Relaxed structures from a DFT study of interstitial H near the interface of Si3N4 on the polar faces of GaN

They can include metastable forms and reference structures, such as a clean host or a free molecule. Learned potentials proposed many of the starting structures, and made any amorphous part.

A periodic cell (Ga150H43N292Si100, net moment 1 μB), relaxed in HSE06:
585
Lattice="11.0371 11.4701 0 -11.9201 11.4701 0 -0.2932 -0.2245 23.9293" pbc="T T T"
H -4.232 10.302 0.023
H 7.25 10.302 0.025
N -1.758 12.7 0.446
N 9.72 12.701 0.448
N 0.03 6.629 0.535
N -0.412 18.099 0.54
N -2.295 4.405 0.683
N -2.737 15.873 0.684
N 0.763 3.567 0.832
N 2.167 8.859 0.837
N -0.939 9.637 0.79
N -7.173 11.088 0.776
N 4.305 11.088 0.777
N -4.925 13.435 0.816
N 6.553 13.436 0.817
N -8.08 14.184 0.835
N 3.398 14.184 0.837
N 0.321 15.036 0.835
N -5.788 16.451 0.758
N 5.69 16.451 0.761
N 1.725 20.328 0.839
N -1.381 21.107 0.792
N 3.057 5.778 0.882
N -3.173 7.358 0.927
N -6.213 8.079 0.9
N 5.267 8.08 0.899
N -10.234 11.903 0.861
N 1.245 11.903 0.862
N 2.615 17.247 0.884
N -3.614 18.828 0.93
N -4.06 10.402 1.011
N 7.419 10.403 1.013
Ga -1.343 7.841 1.349
Ga -2.247 10.972 1.32
Ga 9.232 10.972 1.323
Ga -3.18 13.969 1.254
Ga 8.298 13.97 1.254
Ga 0.404 1.682 1.361
Ga -0.527 4.875 1.412
Ga 4.755 6.262 1.414
Ga 1.781 7.031 1.364
Ga 0.841 10.183 1.395
Ga -0.038 13.151 1.362
Ga -6.228 14.644 1.407
Ga 5.25 14.644 1.409
Ga -0.969 16.345 1.414
Ga 4.312 17.732 1.417
Ga 1.339 18.5 1.367
Ga -1.785 19.311 1.353
Ga 0.4 21.653 1.397
Ga 2.584 4.083 1.464
Ga -3.633 5.562 1.455
Ga -7.561 9.338 1.495
Ga 3.918 9.339 1.495
Ga -5.39 11.74 1.451
Ga 6.089 11.741 1.451
Ga -8.543 12.372 1.453
Ga 2.935 12.372 1.455
Ga 2.141 15.553 1.466
Ga -4.074 17.032 1.455
Ga -4.478 8.615 1.563
Ga 7.001 8.616 1.564
N 0.355 1.745 3.339
N -0.511 4.835 3.334
N 1.692 7.093 3.35
N -1.372 7.849 3.311
N -2.259 10.94 3.3
N 9.221 10.94 3.302
N -0.087 13.214 3.339
N -3.121 13.977 3.271
N 8.357 13.977 3.272
N -0.952 16.304 3.336
N -1.813 19.318 3.315
N 2.571 4.003 3.406
N -3.603 5.551 3.377
N 4.818 6.319 3.385
N -7.568 9.366 3.414
N 3.911 9.366 3.414
N 0.815 10.125 3.367
N -5.386 11.667 3.403
N 6.093 11.667 3.404
N -8.443 12.419 3.404
N 3.036 12.42 3.406
N -6.265 14.734 3.368
N 5.213 14.733 3.37
N 2.129 15.472 3.409
N -4.044 17.021 3.377
N 4.375 17.788 3.387
N 1.25 18.562 3.354
N 0.373 21.595 3.369
N -4.475 8.614 3.466
N 7.005 8.615 3.467
Ga 0.803 3.513 3.996
Ga -2.267 4.27 3.98
Ga 3.026 5.81 3.975
Ga -0.051 6.604 4.013
Ga -3.126 7.336 4.017
Ga 2.123 8.864 4.022
Ga -0.948 9.649 3.978
Ga -4.022 10.429 4.009
Ga 7.457 10.43 4.011
Ga -10.236 11.924 3.985
Ga 1.242 11.924 3.986
Ga -1.828 12.709 3.993
Ga 9.651 12.71 3.994
Ga -4.907 13.468 3.956
Ga 6.572 13.468 3.958
Ga -8.017 14.206 4.025
Ga 3.461 14.206 4.029
Ga 0.361 14.982 3.998
Ga -2.708 15.74 3.981
Ga -5.816 16.502 4.02
Ga 5.662 16.502 4.021
Ga 2.583 17.278 3.98
Ga -0.493 18.072 4.017
Ga -3.568 18.806 4.017
Ga 1.681 20.333 4.024
Ga -1.389 21.119 3.981
Ga -6.249 8.085 4.06
Ga 5.231 8.085 4.059
Ga -7.134 11.159 4.058
Ga 4.345 11.159 4.058
N -2.264 4.277 5.931
N 3.025 5.811 5.941
N -0.95 9.65 5.937
N -4.911 13.459 5.929
N 6.569 13.46 5.932
N -2.703 15.747 5.933
N 2.582 17.277 5.947
N -1.39 21.12 5.94
N -1.383 1.227 5.958
N 0.811 3.515 5.952
N -5.362 5.034 5.963
N -0.064 6.588 5.959
N -3.134 7.345 5.958
N -6.251 8.097 5.993
N 5.23 8.099 5.992
N -9.347 8.877 5.972
N 2.133 8.878 5.97
N -4.023 10.415 5.961
N 7.458 10.417 5.963
N -7.134 11.161 6.001
N 4.346 11.162 6.001
N -10.23 11.931 5.96
N 1.248 11.93 5.96
N -1.826 12.696 5.957
N -8.014 14.214 5.975
N 3.463 14.215 5.98
N 0.369 14.983 5.954
N -5.802 16.505 5.961
N -0.506 18.053 5.963
N -3.575 18.816 5.958
Ga 0.383 1.735 6.621
Ga -2.713 2.495 6.588
Ga 2.583 4.029 6.589
Ga -0.5 4.795 6.583
Ga -3.593 5.555 6.565
Ga -6.694 6.301 6.6
Ga 4.787 6.303 6.598
Ga 1.714 7.088 6.59
Ga -1.375 7.881 6.6
Ga -4.474 8.626 6.578
Ga 7.007 8.627 6.578
Ga -7.582 9.373 6.614
Ga 3.897 9.373 6.613
Ga -10.667 10.154 6.62
Ga 0.81 10.154 6.619
Ga -2.262 10.914 6.611
Ga 9.219 10.915 6.614
Ga -5.359 11.681 6.599
Ga 6.121 11.682 6.6
Ga -8.472 12.438 6.62
Ga 3.006 12.437 6.622
Ga -0.06 13.204 6.622
Ga -3.156 13.965 6.585
Ga -6.244 14.716 6.59
Ga 5.235 14.715 6.593
Ga 2.137 15.496 6.599
Ga -0.939 16.26 6.591
Ga -4.034 17.025 6.564
Ga 1.272 18.557 6.594
Ga -1.815 19.348 6.6
N -2.714 2.498 8.543
N 2.589 4.029 8.544
N -0.491 4.803 8.532
N -3.598 5.568 8.502
N -6.689 6.29 8.548
N 4.794 6.294 8.545
N 1.719 7.093 8.533
N -1.371 7.91 8.549
N -4.481 8.629 8.522
N 7.001 8.632 8.522
N -3.16 13.97 8.538
N -6.249 14.711 8.541
N 5.229 14.709 8.545
N -0.926 16.262 8.543
N -4.037 17.038 8.502
N 1.277 18.561 8.537
N -1.809 19.372 8.548
N 0.394 1.738 8.596
N -7.585 9.359 8.553
N 3.895 9.36 8.553
N -10.659 10.153 8.591
N 0.817 10.151 8.59
N -2.264 10.912 8.572
N 9.219 10.916 8.576
N -5.371 11.667 8.561
N 6.11 11.668 8.563
N -8.471 12.441 8.576
N 3.007 12.439 8.577
N -0.051 13.201 8.596
N 2.138 15.492 8.558
Ga -2.272 4.304 9.129
Ga -0.053 6.609 9.135
Ga -3.143 7.357 9.122
Ga -6.243 8.084 9.143
Ga 5.239 8.087 9.141
Ga -2.713 15.773 9.129
Ga -0.493 18.071 9.14
Ga -3.584 18.827 9.122
Ga -1.382 1.234 9.203
Ga 0.84 3.537 9.21
Ga -5.349 5.019 9.158
Ga 3.019 5.808 9.196
Ga -9.343 8.862 9.223
Ga 2.136 8.863 9.22
Ga -4.034 10.399 9.189
Ga 7.447 10.402 9.19
Ga -7.158 11.144 9.177
Ga 4.322 11.145 9.178
Ga -1.833 12.701 9.193
Ga -4.925 13.452 9.188
Ga 6.556 13.452 9.191
Ga -8.02 14.226 9.211
Ga 3.458 14.223 9.215
Ga 0.394 14.987 9.24
Ga -5.789 16.491 9.156
Ga 2.573 17.273 9.201
Ga -0.932 9.683 9.283
Ga -10.21 11.919 9.282
Ga 1.267 11.915 9.28
Ga -1.371 21.145 9.277
N -3.133 7.377 11.037
N -3.575 18.847 11.037
N -2.276 4.34 11.054
N -5.334 4.984 11.109
N 3.016 5.817 11.141
N -0.06 6.651 11.055
N -6.231 8.046 11.08
N 5.253 8.052 11.079
N -7.196 11.092 11.114
N 4.284 11.094 11.114
N -1.856 12.716 11.134
N -2.719 15.811 11.054
N -5.774 16.456 11.108
N 2.566 17.274 11.147
N -0.498 18.102 11.06
N -1.392 1.251 11.157
N 0.848 3.589 11.191
N -9.33 8.833 11.182
N 2.149 8.838 11.178
N -4.047 10.393 11.159
N 7.434 10.399 11.162
N -4.925 13.432 11.156
N 6.558 13.433 11.16
N -8.02 14.234 11.167
N 3.458 14.229 11.171
N 0.39 14.999 11.236
N -0.925 9.748 11.318
N -10.196 11.906 11.269
N 1.279 11.899 11.26
N -1.363 21.199 11.296
Ga -0.518 4.886 11.644
Ga -2.698 2.564 11.705
Ga -3.605 5.622 11.716
Ga -6.679 6.249 11.708
Ga 4.806 6.256 11.706
Ga -1.389 7.904 11.733
Ga -4.479 8.585 11.707
Ga 7.003 8.588 11.709
Ga 3.934 9.283 11.748
Ga -5.441 11.627 11.716
Ga 6.038 11.63 11.723
Ga -3.145 14.036 11.699
Ga -0.957 16.336 11.655
Ga -4.045 17.094 11.717
Ga -1.827 19.362 11.731
Ga 0.392 1.791 11.839
Ga 1.677 7.058 11.813
Ga -7.545 9.28 11.752
Ga 9.141 10.997 11.848
Ga -0.087 13.184 11.844
Ga -6.25 14.69 11.774
Ga 5.228 14.688 11.776
Ga 1.235 18.522 11.821
Ga 2.616 4.068 11.914
Ga -2.351 11.004 11.863
Ga -8.422 12.44 11.859
Ga 3.051 12.434 11.858
Ga 2.165 15.523 11.923
Ga -10.549 10.107 12.005
Ga 0.93 10.107 12.006
H 0.113 0.429 13.398
H -8.138 12.594 13.447
H 3.303 12.591 13.446
H -0.229 12.99 13.388
N -5.813 11.468 13.549
H -0.988 22.63 13.46
N -2.532 2.939 13.558
N -0.681 5.193 13.582
N -3.391 5.764 13.633
N -6.463 6.086 13.605
N 5.019 6.09 13.603
N -1.486 7.809 13.629
N -4.496 8.265 13.595
N 6.981 8.273 13.598
N 5.647 11.481 13.555
N -2.977 14.42 13.552
N -1.123 16.666 13.589
N -3.832 17.244 13.633
N -1.924 19.285 13.63
N 1.396 7.128 13.736
N -7.419 8.664 13.746
N 4.056 8.67 13.743
N 0.958 18.592 13.744
N 2.951 4.275 13.794
N 2.504 15.742 13.803
N -2.897 11.469 13.939
N -6.345 14.595 13.868
N 5.127 14.597 13.872
H -0.013 4.527 13.995
N -9.903 9.798 13.979
N 1.564 9.811 13.96
N 8.55 11.462 13.958
H -0.457 16.003 14.012
Si -2.32 4.564 14.078
H -7.214 9.597 14.132
H 4.263 9.603 14.127
H -5.376 14.843 14.093
H 6.096 14.846 14.098
Si -2.765 16.041 14.08
Si -3.079 7.405 14.151
Si -5.983 7.595 14.195
Si 5.494 7.599 14.196
Si -3.519 18.884 14.153
Si -0.221 6.829 14.262
Si -0.662 18.303 14.268
H 0.46 2.638 14.437
Si -7.367 16.108 14.356
Si 4.106 16.108 14.361
Si 2.379 8.333 14.48
H -2.159 10.974 14.487
H 9.269 10.954 14.512
H 0.01 14.121 14.464
Si 1.946 19.794 14.49
Si -4.521 11.178 14.623
Si 6.933 11.181 14.632
Si -6.328 12.795 14.574
Si 5.143 12.806 14.586
Si -3.087 13.185 14.714
Si 8.38 13.178 14.726
N 0.554 3.377 15.136
N 0.111 14.863 15.159
Si 2.175 3.897 15.259
Si -10.585 10.573 15.273
Si 0.895 10.592 15.256
N -4.669 12.841 15.282
N 6.796 12.847 15.296
Si 1.733 15.375 15.274
N -10.415 12.259 15.506
N 1.076 12.269 15.512
N -2.266 4.312 15.742
N -0.807 10.641 15.678
N -2.713 15.792 15.746
N -1.249 22.085 15.721
N -8.56 14.196 15.838
N 2.923 14.204 15.849
N -1.377 1.817 15.908
N -5.783 7.637 15.906
N 5.69 7.638 15.907
N -3.011 7.848 15.857
N -4.891 10.167 15.925
N 6.572 10.167 15.931
N -7.268 11.922 15.9
N 4.206 11.927 15.909
N -1.821 13.302 15.909
N -3.453 19.327 15.861
N -0.394 6.775 16.011
N -0.835 18.253 16.018
N -7.225 16.287 16.087
N 4.254 16.293 16.093
Si -0.859 3.441 16.163
N -8.67 8.028 16.179
N 2.8 8.033 16.169
Si -1.307 14.925 16.173
Si -0.109 0.779 16.302
Si -0.544 12.268 16.283
Si -8.908 12.635 16.274
Si 2.574 12.643 16.285
H -2.42 5.095 16.36
N 1.942 5.239 16.394
Si -4.441 8.581 16.437
Si 7.032 8.582 16.44
H -2.873 16.578 16.36
N 1.503 16.717 16.407
Si -1.674 7.572 16.896
Si -7.097 7.916 16.904
Si 4.371 7.919 16.9
N -10.177 10.025 16.916
N 1.285 10.02 16.894
Si -6.208 10.858 16.916
Si 5.261 10.858 16.924
Si -2.116 19.05 16.904
Si -7.397 14.795 16.978
Si 4.086 14.803 16.986
Si 0.488 5.737 17.149
H -5.517 13.507 17.06
H 5.961 13.508 17.065
Si 3.436 5.381 17.199
Si 2.998 16.857 17.208
Si 0.047 17.214 17.158
Si -0.366 10.19 17.297
Si -0.79 21.654 17.333
N -7.226 9.565 17.527
N 4.239 9.566 17.526
N -0.408 4.196 17.605
Si -8.957 9.151 17.608
Si 2.506 9.154 17.597
N -0.855 15.677 17.615
N -6.243 13.81 17.714
N 5.238 13.813 17.721
H -4.668 6.043 17.841
H -5.111 17.516 17.845
N -1.177 8.904 17.935
N -9.334 12.816 17.921
N 2.14 12.822 17.929
N -0.138 0.305 18.025
N -0.589 11.776 18.003
N -1.609 20.369 17.958
N -2.078 6.419 18.086
N 4.054 6.687 18.097
N -2.521 17.896 18.094
N 3.623 18.159 18.106
N 3.49 3.991 18.198
N -4.394 8.761 18.151
N 7.082 8.762 18.154
N -5.078 11.582 18.172
N 6.398 11.581 18.177
N 3.053 15.466 18.207
H -9.867 12.071 18.34
H 1.59 12.083 18.338
N 0.603 6.735 18.581
N 0.162 18.207 18.592
H -3.18 13.606 18.679
H 8.283 13.605 18.715
Si -3.549 5.983 18.796
Si -3.991 17.456 18.8
Si -4.113 10.354 18.876
Si 7.364 10.354 18.881
Si -9.249 14.187 18.937
Si 2.232 14.192 18.943
Si -1.416 3.879 19.045
N -1.828 2.199 19.125
Si -6.023 12.739 19.149
N -2.269 13.672 19.122
Si -1.859 15.354 19.052
Si 5.455 12.74 19.154
N -3.123 4.418 19.338
N -9.366 8.835 19.34
N 2.105 8.837 19.331
N -3.565 15.89 19.339
Si -1.115 0.676 19.433
Si -0.91 6.503 19.371
Si -1.555 12.147 19.421
Si -1.353 17.977 19.38
N -2.502 10.665 19.496
N 8.974 10.664 19.506
Si -1.372 9.289 19.635
Si -4.976 8.117 19.716
Si 6.5 8.116 19.718
Si -1.816 20.757 19.652
Si 4.273 6.267 19.818
Si 3.836 17.738 19.825
Si 1.601 7.255 19.931
Si 1.162 18.725 19.94
N 1.302 3.019 19.968
N -6.942 11.392 19.953
N 4.535 11.393 19.954
N 0.862 14.494 19.972
N -0.546 4.967 20.069
N -8.101 13.75 20.114
N 3.38 13.751 20.118
N -0.99 16.44 20.079
N -3.98 6.851 20.245
N -6.495 16.364 20.173
N 4.986 16.364 20.179
N -4.425 18.321 20.25
N 2.562 5.85 20.267
N -1.583 7.764 20.313
N -6.581 7.916 20.271
N 4.892 7.915 20.265
N -4.838 9.745 20.315
N 6.637 9.744 20.318
N 2.124 17.322 20.273
N -2.026 19.233 20.328
Si -4.368 4.039 20.437
N -5.523 13.942 20.359
N 5.958 13.942 20.364
Si -4.811 15.507 20.436
N -9.78 11.78 20.505
N 1.697 11.782 20.505
Si 1.126 4.648 20.609
N -0.028 9.882 20.584
Si -9.758 10.053 20.58
Si 1.717 10.055 20.573
Si 0.684 16.121 20.614
N -0.467 21.35 20.595
Si -6.694 9.732 20.801
Si 4.781 9.731 20.8
Si -8.146 12.191 20.8
Si 3.33 12.191 20.801
Si -7.025 14.825 20.753
Si 4.457 14.824 20.758
N -0.487 0.925 21.146
Si 1.133 1.592 21.055
H -0.385 10.694 21.1
N -0.929 12.398 21.139
Si 0.69 13.064 21.055
H -0.821 22.165 21.11
Si -2.786 7.363 21.465
N 0.694 7.353 21.543
H 0.15 8.212 21.493
Si -3.233 18.831 21.473
H -0.289 19.683 21.501
N 0.254 18.823 21.551
N -8.335 9.88 21.671
N 3.139 9.88 21.667
Si -4.214 10.083 21.913
Si 7.26 10.082 21.916
N -4.115 4.295 22.174
N -3.547 11.739 22.154
N 7.929 11.739 22.158
N -4.557 15.763 22.172
N 0.772 4.822 22.318
N -3.278 8.732 22.318
N 8.194 8.731 22.325
N 0.33 16.292 22.323
N -1.933 6.017 22.357
N -5.945 10.141 22.399
N 5.529 10.139 22.4
N -7.403 15.094 22.41
N 4.077 15.094 22.414
N -2.378 17.487 22.364
Si -1.671 1.249 22.511
N 1.677 2.295 22.538
N -1.357 3.024 22.526
H -4.35 12.281 22.489
H 7.127 12.281 22.492
N -7.845 12.401 22.474
N 3.631 12.4 22.475
Si -2.112 12.72 22.506
N 1.234 13.765 22.539
N -1.799 14.494 22.526
H -5.991 6.11 22.561
H 5.488 6.109 22.558
Si -0.168 6.227 22.639
Si -0.611 17.697 22.644
Si -2.509 4.389 22.837
Si -2.952 15.857 22.838
Si -6.134 16.183 22.936
Si 5.345 16.184 22.939
Si 0.379 3.345 23.04
Si -7.422 10.822 22.955
Si 4.053 10.821 22.956
Si -8.492 13.869 23.044
Si 2.985 13.868 23.046
Si -0.063 14.815 23.043
H 1.93 8.638 23.746
H -1.301 9.397 23.7
H 1.487 20.106 23.748
H -1.743 20.867 23.703
H -3.517 7.294 23.847
H -6.466 7.908 23.812
H 5.015 7.912 23.812
H -3.957 18.766 23.851
